Simulation summary

formula	symmetry	functional	result
BiO4Te	C2/c	r2SCAN	λ_dip (reflectance) 730 nm; minimum reflectance of the dip 8 %
F5Ni3O	P21	r2SCAN+U	mean Ni Bader volume 8.6 Å³; mean O Bader volume 12.5 Å³; mean F Bader volume 12.2 Å³
MnFe3Rh4 intermetallic	P4/mmm	r2SCAN	volume per atom 13.6 Å^3/atom
lanthanum indium germanide (La3InGe2)	Immm	r2SCAN	net magnetization 0.03 Bohr magnetons per atom
magnesium gold arsenide (Mg2AuAs)	Amm2	r2SCAN	C44 12.2 GPa; C55 45.8 GPa; C66 31.3 GPa
YNiAl4Ge2	R-3m	r2SCAN	shear modulus G 66.1 GPa; Young's modulus E 161 GPa; Poisson's coefficient ν 0.22; volumetric mass density 4.51 g/cm^3; hydrostatic bulk modulus 94.5 GPa; universal anisotropy index (5G_V/GR + KV/KR − 6) 0.16
At2Br3Cs6	C2/m	r2SCAN+rVV10	formation energy per atom -1.65 eV per atom
CuLaSeSrTe2	Cmcm	r2SCAN+rVV10	theoretical band gap 1.05 eV
yttrium aluminum germanide (Y2Al2Ge3)	C2/m	r2SCAN	unscreened free-carrier plasma energy ħω_p 2.65 eV; unscreened plasma energy (minimum over polarisation directions) 1.98 eV; energy of the lowest plasmon mode 15.41 eV; fraction of incident sunlight absorbed by an opaque specimen 51 %; luminous transmittance of a 10 nm thick film 23 %; spectral extent of optical hyperbolicity 0.00 eV
lead rhodium plutonium oxide (PbRhPuO6)	P-31c	r2SCAN+U	NN Rh–O separation 2.02 angstrom; NN Pu–O separation 2.04 angstrom; NN Pb–O separation 2.50 angstrom
ScTi2Ru3	P4/mmm	r2SCAN	compression modulus 200 GPa
FeO8PbSe2	C2/m	r2SCAN+U	Fe-projected spin moment magnitude from a calculation with spin-orbit coupling 3.44 μ_B
CNAS (Al3Ca3NbO14Si2)	-	r2SCAN	formation energy per atom -3.27 eV per atom
BaPdZnSn2 intermetallic	P4/nmm	r2SCAN	number of electrons in occupied 5s states per Sn atom 1.6; mean energy of the filled tin 5s states measured from the Fermi level -7.30 eV; number of electrons in occupied 5p states per Sn atom 3.3; mean energy of the filled tin 5p states measured from the Fermi level -2.41 eV
HfPtAl2	Cmcm	r2SCAN	C44 56.1 GPa; C55 114 GPa; C66 71.6 GPa
bismuth scandium molybdenum oxide (BiScMoO6)	P-31c	r2SCAN	number of electrons in occupied 6s states per Bi atom 1.8; barycentre of the filled part of the Bi 6s band referenced to the valence band edge Ev -8.76 eV; number of electrons in occupied 6p states per Bi atom 1.1; barycentre of the filled part of the Bi 6p band referenced to the valence band edge Ev -4.82 eV; number of electrons in occupied 3d states per Sc atom 1.2; barycentre of the filled part of the Sc 3d band referenced to the valence band edge Ev -3.80 eV
TbAu2Al2 intermetallic	P4/nmm	r2SCAN	absorption cross section per particle volume (C_abs/V) for a small sphere immersed in water, 400 to 700 nm 23 μm²/μm³; absorption cross section per particle volume (C_abs/V) for a small sphere immersed in water, 700 to 1350 nm 5.5 μm²/μm³
Cu15Zn4In intermetallic	P4/mmm	r2SCAN	Fermi-level density of states 0.27 per eV per atom
Hf2SbTe2	R-3m	r2SCAN+rVV10	absorption cross section per particle volume (C_abs/V) for a small sphere immersed in water, 400 to 700 nm 10 μm²/μm³; absorption cross section per particle volume (C_abs/V) for a small sphere immersed in water, 700 to 1350 nm 9.8 μm²/μm³
titanium gallium nitride (Ti2GaN)	R3m	r2SCAN	interband part of Im ε(ω) at a photon energy of 0.5 eV 25; interband part of Im ε(ω) at a photon energy of 0.75 eV 26; interband part of Im ε(ω) at a photon energy of 1 eV 30; interband part of Im ε(ω) at a photon energy of 1.25 eV 30; interband part of Im ε(ω) at a photon energy of 1.5 eV 26; interband part of Im ε(ω) at a photon energy of 2 eV 18
LaY4Cu5 intermetallic	P4/mmm	r2SCAN	mean Bader effective charge QB of La 1.13 e; mean Bader effective charge QB of Y 1.51 e; mean Bader effective charge QB of Cu -1.44 e
BCNd	P212121	r2SCAN	C44 67.0 GPa; C55 31.6 GPa; C66 67.3 GPa
thallium silver magnesium fluoride (TlAgMgF6)	P42nm	r2SCAN shifted to the HSE06 gap	n(0) 1.61; electronic dielectric constant 2.60; index of refraction n for 589 nm light 1.67; zero-frequency electronic birefringence Δn(0) 0.023; birefringence at 589 nm 0.018; photon energy hν at the 1 per micron onset of direct absorption 2.60 eV
titanium chromium silicide (Ti2Cr3Si)	R-3m	r2SCAN	unsigned quadrupole coupling constant (QCC) of Cr 10.6 MHz; highest NQR transition frequency for Cr 5.42 MHz; EFG tensor eigenvalue Vzz for Si -3.25 ×10²¹ V/m²; Si quadrupolar asymmetry parameter ηQ 0.00
CaMn7O12	Im-3	r2SCAN+U	interband part of Im ε(ω) at a photon energy of 3 eV 1.9; interband part of Im ε(ω) at a photon energy of 5 eV 6.9
GaO2PS2	P1	r2SCAN	EFG tensor eigenvalue Vzz for Ga -3.70 ×10²¹ V/m²; Ga quadrupolar asymmetry parameter ηQ 0.69; unsigned quadrupole coupling constant (QCC) of Ga 15.3 MHz; highest NQR transition frequency for Ga 8.24 MHz; EFG tensor eigenvalue Vzz for P 1.20 ×10²¹ V/m²; P quadrupolar asymmetry parameter ηQ 0.96
ordered In3.5Ga1.5Sn	P2/m	r2SCAN	interband part of Im ε(ω) at a photon energy of 3 eV 9.4; interband part of Im ε(ω) at a photon energy of 5 eV 2.1
zirconium nickel rhodium boride (Zr2Ni2Rh4B)	I4/mmm	r2SCAN	unscreened free-carrier plasma energy ħω_p 3.24 eV; unscreened plasma energy (minimum over polarisation directions) 2.78 eV; energy of the lowest plasmon mode 11.67 eV; fraction of incident sunlight absorbed by an opaque specimen 45 %; luminous transmittance of a 10 nm thick film 14 %; spectral extent of optical hyperbolicity 0.00 eV
Ba2Sr intermetallic	Immm	r2SCAN	volume per atom 63.5 Å^3/atom
ScTiFeSi2	C2/m	r2SCAN	normalized volume derivative of the magnetic moment, (V/M)(dM/dV) 5.24; hydrostatic bulk modulus 123 GPa
palladium chromium sulfide (PdCr6S8)	R-3	r2SCAN	electron band mass 4.30 m_0
La3IrAu intermetallic	Pnma	r2SCAN	number of electrons in occupied 5d states per Au atom 9.6; mean energy of the filled gold 5d states measured from the Fermi level -4.96 eV